Simulation summary

1. 4H-gallium selenide, Cd at the Ga position (site 2 of 4), doped with 12.5% cadmium: rVV10 (remark: doubtful) net magnetic moment of the simulation cell (spin only) 0.156 Bohr magnetons, maximum local spin moment 0.101 Bohr magnetons
2. tetragonal Cu2BeSiS4 (#121), Co at the Cu position, 1-in-10 replacement: r²SCAN+rVV10 net magnetic moment of the simulation cell (spin only) 2 Bohr magnetons, maximum local spin moment 1.727 Bohr magnetons
3. tetragonal PdPt4Ti5 (#123): PET-OMat-S (machine-learned potential) single-crystal elastic constant C44 90.49 GPa, Hill-averaged Poisson ratio 0.312, isotropic aggregate V_P 4.802 km s⁻¹, S-wave velocity of the polycrystalline material 2.511 km s⁻¹, Debye temperature from elastic constants 335.1 K
4. tetragonal InPd5AgSb (#107): hybrid DFT (HSE06) electronic density of states near the Fermi level (within about 0.4 eV) 0.298 states/eV per atom
5. Cs2NaCrF6 (Fm-3m), (110) surface, 9.2 Å film: hybrid DFT (HSE06) electron affinity 1.65 eV
6. (100) tetragonal Au3Ni4 surface (#139), 4.1 Å thin film: vdW-DF2 E_vac − E_F 4.51 eV
7. (100) tetragonal SnRu2Mg2 surface (#127), 9.9 Å thin film: DFT (r2SCAN) electronic density of states near the Fermi level (within about 0.2 eV) 0.821 states/eV per atom
8. orthorhombic MoTi2Ge2Si4 (#21), Sn at the Ge position, 1-in-8 replacement: BEEF-vdW electronic density of states near the Fermi level (within about 0.4 eV) 0.343 states/eV per atom
9. (010) monoclinic Cd2Mg2STe3 surface (#8), 11.1 Å thin film: HISS calculated E_gap 3.00 eV
10. (11-20) rhombohedral SnCd2Pb2Se5 surface (#166), 4.2 Å thin film: TASK valence band maximum below the vacuum level 5.07 eV
11. orthorhombic AlGaMnO4 (#63), neutral Ga antisite on the Mn site, 28-atom supercell: DFT (PBEsol) (remark: not the ground state; doubtful: the moment doesn't fit the electron count, so bands are partly filled on this k-mesh) net magnetic moment of the simulation cell (spin only) 15 Bohr magnetons, maximum local spin moment 4.281 Bohr magnetons
12. FeAl (Pm-3m), Hg substituting for Al, 25% Hg: DFT (r2SCAN) (remark: doubtful: the cells may be in different spin or electronic states, so their differences needn't come from the stated change) unit-cell parameter a 3.012 Å, avg. dopant–NN distance (8 neighbors) 2.608 Å, change in average atomic volume 18.13 %
13. Ni2PtCo2, (110)-cut slab, approximately 7 Å thick, indexed in the unit cell of the ordered structure: hybrid DFT (HSE06) (remark: doubtful: the cells may be in different spin or electronic states, so their differences needn't come from the stated change) electronic density of states near the Fermi level (within about 0.2 eV) 0.249 states/eV per atom, spin polarization ratio near the Fermi energy -5.20 %, maximum local spin moment 2.198 Bohr magnetons
14. orthorhombic WGeSi (#42): PET-OMAD-S (machine-learned potential) average volume per atom 14.1 Å³/atom
15. orthorhombic Nb4TiTa4 (#69): DFT (PBEsol) formation energy per atom 0.02 eV atom⁻¹
16. MoCo2Pt (I-4m2), (100) surface, 5.5 Å film: DFT (PBEsol) electronic density of states near the Fermi level (within about 0.2 eV) 1.500 states/eV per atom, spin polarization ratio near the Fermi energy -36.04 %, maximum local spin moment 1.416 Bohr magnetons
17. MoIr2 (Pnma), (100) surface, 7.1 Å film: hybrid DFT (HSE06) E_vac − E_F 4.96 eV
18. trigonal RuAgKCl6 (#149), Se at the Cl position, doped with 16.7% selenium: DFT-LDA calculated largest energy gap near the Fermi level 1.068 eV, calculated energy gap between occupied and unoccupied states 0.078 eV
19. (001) alpha-CrSr2O4 surface (#139), 12.6 Å thin film: DFT-LDA E_vac − E_F 2.74 eV
20. (100) tetragonal FeLaSi3 surface (#107), 4.1 Å thin film: PET-OMat-S (machine-learned potential) surface formation energy 1.24 J m⁻²
21. rhombohedral HfSeH2 (#166), 2D slab, number of layers: 2: r²SCAN+D3(BJ) electron affinity 4.72 eV
22. cubic SnCuPdSc (#216), Al at the Sn position, 1-in-8 replacement: OFR2 (remark: doubtful: it includes the strain energy of another functional's geometry) ΔE_sub -0.24 eV
23. monoclinic Cd2SeTe (#6), neutral Cd vacancy (site 4 of 6), 24-atom supercell: hybrid DFT (HSE06) calculated largest energy gap near the Fermi level 1.324 eV, calculated energy gap between occupied and unoccupied states 0.000 eV
24. monoclinic PtZrSSe3 (#8), 2D slab, 1 ML: sX-LDA (remark: doubtful) electron affinity 5.08 eV
25. (11-20) trigonal WHfSi2C4 surface (#156), 8.0 Å thin film: hybrid DFT (HSE06) calculated E_gap 0.44 eV
26. HfTi3C4 (Cmce): DFT (r2SCAN) mean separation ⟨d⟩ between hafnium and its 6 closest neighbors 2.280 Å
27. CuHg2AlTe3Se (Pc): r²SCAN-L (remark: doubtful: it includes the strain energy of another functional's geometry) mixing energy relative to CuHg2AlTe4 and CuHg2AlSe4 in the Pmn21 structure 11.47 meV per atom
28. NbS2F2 (P-1), sheet, 1 layer: HSE06+D3 electron affinity 3.30 eV
29. Pd3In (Pm-3m), Fe substituting for Pd, 1 in 24: HISS electronic density of states near the Fermi level (within about 0.4 eV) 0.296 states/eV per atom, spin polarization ratio near the Fermi energy -4.07 %, net magnetic moment of the simulation cell (spin only) 4.147 Bohr magnetons, maximum local spin moment 3.694 Bohr magnetons
30. (11-20) rhombohedral Zn2Cd2S3Te surface (#160), 8.1 Å thin film: PET-OMat-S (machine-learned potential) surface formation energy 0.14 J m⁻²
31. TiAu8 (I4/mmm): DFT (PBEsol) electronic density of states near the Fermi level (within about 0.4 eV) 0.688 states/eV per atom
32. MgZr2Ir3 (P4/mmm): DFT (PBEsol) (remark: without LO-TO splitting) ω_max(Γ) 348 cm⁻¹